Computed values

Within r²SCAN, an In atom (bonded to 6 O; 3.68 Å from the defect) at interstitial H (charge -1; as a hydroxyl; nearest metals Ga at 2.4 Å, Zn at 2.6 Å, Ga at 2.6 Å, In at 2.7 Å and In at 2.9 Å) in InGaZnO₄ (amorphous, quench rate = 3 K/ps) (remark: such values missed their lab check, which had only other elements; a learned potential made the glass; metals trap two of the electrons, and in HSE06 such forms are almost never as stable as charge +1; includes a lasting rearrangement of the glass) is found to have a nuclear quadrupole interaction constant C_Q(¹¹⁵In) of -210 MHz and an EFG asymmetry parameter η of 0.39.

Within r2SCAN+rVV10, the reaction [C4H9O3P]H* + Hf(MeCp)2Me(OMe) → [C4H9O3P]Hf(MeCp)2(OMe)* + CH4 (Hf(MeCp)2Me(OMe) = methoxo(methyl)bis(methylcyclopentadienyl)hafnium) at a full inhibitor layer of butylphosphonic acid (bound by BuPO3H2 + OH* → PC4H10O3* + H2O; 3.4 per nm²), less one molecule per cell, on OH-terminated amorphous SiO₂ (4.1 OH nm⁻²) (1.45 nm² of surface per supercell) (remark: not checked against measurements; from a constrained structure, not a true saddle; one patch of a glass that a learned potential made; the slab has a lower form; the true top may be higher) is found to have a transition-state energy relative to the separated reactants of -0.24 eV and an energy barrier with respect to the adsorbed state of 0.62 eV.